According to optB88-vdW//rev-vdW-DF2, the reaction HCOOH* → HCOO* + H* on Ru(0001) precovered with 1.3 PhEt per nm² (1.59 nm² cell, PhEt: ethylbenzene) (remark: not checked against measurements) has a reaction energy with each species adsorbed separately of -1.23 eV.